Calculated properties

At the rev-vdW-DF2 level, AgSb2Se4 (R-3m) (on the lattice of AgSb2Te4) shows a N(E) within ~0.2 eV of E_F of 0.505 states/eV per atom. According to r2SCAN meta-GGA, Nb3Ru4In (R-3m) (+1.5% biaxial strain in the (0001) plane) has an out-of-plane strain normal to (0001) of -1.323 %. At the HSE06@PBE level, Al4GaNP4 (Imm2) (ε_[001] = -1%, uniaxial) shows a calculated smallest valence-to-conduction band gap at the same k-point of 1.446 eV. At the SOGGA level, Ta4N5 (I4/m) shows a N(E) within ~0.2 eV of E_F of 0.175 states/eV per atom. According to PET-OMat-S (machine-learned potential), HgMg2Se4Zn (R3m) has an average volume per atom of 27.0 Å³ per atom. According to mBEEF, BiCs3 (P63/mmc) (remark: doubtful: it includes the strain energy of another functional's geometry) has a heat of formation of -0.39 eV atom⁻¹. According to r2SCAN meta-GGA, CoRh3Ru4 (Pm) (biaxial ε_∥ = +0.8%, (001) plane) has a magnetic moment per atom of 0.31 μ_B/atom. At the B3LYP level, CuGaSe3Zn (Cc) (remark: doubtful: it includes the strain energy of another functional's geometry) shows an energy per atom referenced to the Cm-ordered phase with 71% unlike pairs of -1.669 meV/atom. According to HSE06 hybrid DFT, Pb4CdSe2Te3 (I4mm) has a calculated smallest valence-to-conduction band gap at the same k-point of 0.853 eV. At the HSEsol level, Re2S4Se2W (P-6m2) (remark: doubtful: a missing or small moment may come from starting with too little spin, or none) shows a magnetic moment per atom of 0.00 μ_B/atom. According to PET-OMat-S (machine-learned potential), InBSb2 (P3m1) has an average volume per atom of 25.1 Å³ per atom. According to GGA-PBEsol, Pt7W (Fm-3m) (remark: without LO-TO splitting) has a highest optical phonon frequency at Γ of 198 cm^-1. At the r2SCAN meta-GGA level, WC-type CMo (ε_[1-100] = -2%, uniaxial) shows a N(E) within ~0.2 eV of E_F of 0.194 states/eV per atom, an average v_F of 5.805 10⁵ m/s, a strain energy per atom of 7.744 meV/atom and a stress along the uniaxial loading direction (positive for tension) of -12.04 GPa. At the GGA-PBEsol level, CuZr (Cm) shows an average volume per atom of 16.9 Å³ per atom. According to GGA-PBEsol, AsInMnSe (R3m) (remark: not the ground state; without LO-TO splitting) has a highest optical phonon frequency at Γ of 225 cm^-1. At the vdW-DF-cx level, GeRh4TiZn2 (I4mm) (remark: doubtful: it includes the strain energy of another functional's geometry) shows an energy per atom referenced to the P4/mmm-ordered phase with 100% unlike pairs of -5.680 meV/atom. At the DFT-LDA level, CLu2S (R-3m) (keeping the Y2CS lattice) shows a calculated bandgap energy of 0.00 eV. According to DFT-LDA, a two-dimensional crystal of S2Se2SnZr (keeping the SnGeS2Se2 lattice) has a N(E) within ~0.2 eV of E_F of 0.163 states/eV per atom. At the r2SCAN meta-GGA level, ZnAl2SnN4 (P1) shows a heat of formation of -0.78 eV atom⁻¹. According to r2SCAN meta-GGA, Br6CaRbSb (P-31m) has a conduction-band effective mass of 1.11 m0. At the r2SCAN meta-GGA level, C3MoTaTi (C2) shows a length of lattice vector a of 5.369 Å, a unit cell dimension b of 9.314 Å, a c of 3.101 Å, a density ρ of 9.463 g/cm³ and a ⟨d_NN⟩ of 2.179 Å. According to DFT-LDA, Nb2O8VW (Cmmm) (remark: not the ground state) has a magnetic moment per atom of 0.16 μ_B/atom. According to HSE06 hybrid DFT, AuPb5Sc (P4/mmm) has a calculated bandgap energy of 0.00 eV. According to PBEsol+DMFT, Gd2Mn2O7 (C2/m) (ε_[100] = -2.4%, uniaxial) has a long-time d-shell moment in the paramagnet (maximum over sites) of 2.813 μ_B and an instantaneous d-shell moment (maximum over sites) of 3.100 μ_B.